{"formula": "HfF4", "sg": "C2/c", "xc": "HSE06", "calculated minimum direct band gap [eV]": 7.90}
{"formula": "LaAuO", "sg": "P4/nmm", "case": "neutral O vacancy", "xc": "r2SCAN", "net magnetic moment of the vacancy supercell relative to the pristine supercell [Bohr magnetons]": 0.00}
{"formula": "praseodymium indate", "sg": "Pnma", "xc": "HSE06", "remark": "4f levels left out", "calculated minimum direct band gap [eV]": 4.24}
{"formula": "IrCa2(100) surface", "sg": "I4/mcm", "xc": "r2SCAN", "workfunction [eV]": 2.5}
{"formula": "Ga3Mg5Ba", "sg": "Cmcm", "xc": "r2SCAN", "magnetic moment [μ_B/atom]": 0.0}
{"formula": "ZrLuCN", "sg": "P4/mmm", "xc": "r2SCAN", "V/N [Å^3/atom]": 13}
{"formula": "ZnIrTi(10-10) surface", "sg": "P-3m1", "xc": "r2SCAN", "workfunction [eV]": 3.9}
{"formula": "Mo2V2O11(10-11) surface", "sg": "R-3m", "xc": "r2SCAN+U", "ionisation energy [eV]": 8.7}
{"formula": "NbLiTeO6", "sg": "R3", "xc": "HSE06", "calculated minimum direct band gap [eV]": 4.26}
{"formula": "Ti(CO3)2", "sg": "Pa-3", "xc": "r2SCAN+rVV10", "V/N [Å^3/atom]": 12}
{"formula": "Co3Si", "sg": "P63/mmc", "case": "(0001) surface", "xc": "r2SCAN", "workfunction [eV]": 5.0}
{"formula": "NiHf2", "sg": "I4/mcm", "xc": "r2SCAN", "magnetic moment [μ_B/atom]": 0.0}